LiNbO2 in P63/mmc / PBEsol / softest optical mode frequency at q = 0 (negative if unstable): 70.53 1/cm / mean high-frequency relative permittivity: 8.541 / n∞ (orientational average): 2.922
SiWO5 in Pm / CHGNet 0.3.0 (machine-learned potential) / softest optical mode frequency at q = 0 (negative if unstable): 120.7 1/cm
trigonal In3GaSe3S in P3m1, No. 156, +1.6% biaxial strain parallel to (0001) / LDA / softest optical mode frequency at q = 0 (negative if unstable): 20.74 1/cm
hexagonal boron nitride in P-6m2, No. 187 / GFN1-xTB (tight binding) / softest optical mode frequency at q = 0 (negative if unstable): 10.18 1/cm
monoclinic ordered Hf0.5Zr0.5S2 in P2/m, No. 10, cell parameters taken from HfTiS4 / PBE+D3(BJ) / softest optical mode frequency at q = 0 (negative if unstable): 75.70 1/cm
rhombohedral BaPbF4 in R-3m, No. 166 / SevenNet-l3i5 (machine-learned potential) / softest optical mode frequency at q = 0 (negative if unstable): 29.32 1/cm
tetragonal BaZn2B2 in I4/mmm, No. 139 / PBE / softest optical mode frequency at q = 0 (negative if unstable): 94.50 1/cm
MgHgTe2 in R3m / r2SCAN / softest optical mode frequency at q = 0 (negative if unstable): 28.06 1/cm
ThB12 in Fm-3m, at 5 GPa / SevenNet-l3i5 (machine-learned potential) / softest optical mode frequency at q = 0 (negative if unstable): 159.7 1/cm
hexagonal Ti2GaSi in P6_3/mmc, No. 194 / PBEsol / softest optical mode frequency at q = 0 (negative if unstable): 94.64 1/cm
orthorhombic Al4PSb2As in Pmm2, No. 25, pressurized to 2 GPa / PET-MAD-S 1.6 (machine-learned potential) / softest optical mode frequency at q = 0 (negative if unstable): 62.76 1/cm
tetradymite-type Sb2SeTe2 / LDA / softest optical mode frequency at q = 0 (negative if unstable): 54.53 1/cm
WC-type niobium(III) nitride, +1% biaxial strain parallel to (0001) / optB88-vdW / softest optical mode frequency at q = 0 (negative if unstable): 498.8 1/cm
rhombohedral ScAl2GaO6 in R3, No. 146 / PBEsol / softest optical mode frequency at q = 0 (negative if unstable): 194.2 1/cm
orthorhombic FeCoNi2 in Pmm2, No. 25 / PET-OMat-S (machine-learned potential) / softest optical mode frequency at q = 0 (negative if unstable): 150.9 1/cm
hexagonal KNi2Hg9 in P6/mmm, No. 191 / PBEsol (remark: doubtful: it relaxed to a cell whose proportions differ from the given one's by over 8%) / softest optical mode frequency at q = 0 (negative if unstable): 15.30 1/cm
tetragonal FePd6Ag in P4/mmm, No. 123 / EAM (force field) / softest optical mode frequency at q = 0 (negative if unstable): 94.66 1/cm
trigonal ordered Mg0.5Zn0.5S in P3m1, No. 156 / revPBE / softest optical mode frequency at q = 0 (negative if unstable): 83.96 1/cm
2H-tungsten(IV) selenide / PBE+D3(BJ) / softest optical mode frequency at q = 0 (negative if unstable): 26.55 1/cm / mean high-frequency relative permittivity: 13.09
IrO2 in P42/mnm, -1.5% biaxial strain in the (001) plane / vdW-DF-C09 / softest optical mode frequency at q = 0 (negative if unstable): 134.9 1/cm
MgZnO2 in P4/mmm, -2.4% uniaxial strain along [110] / PBE / softest optical mode frequency at q = 0 (negative if unstable): 166.1 1/cm / mean high-frequency relative permittivity: 4.278
tetragonal barium metatitanate, +1.6% biaxial strain parallel to (100) / r2SCAN+D3(BJ) / softest optical mode frequency at q = 0 (negative if unstable): -199.7 1/cm
rhombohedral cadmium metastannate in R32, No. 155 / PBE+D3 / softest optical mode frequency at q = 0 (negative if unstable): 92.12 1/cm
hexagonal WMoS2Se2 in P-6m2, No. 187, -3% biaxial strain parallel to (0001) / PET-OMAD-S+D3(BJ) (machine-learned potential) / softest optical mode frequency at q = 0 (negative if unstable): 37.91 1/cm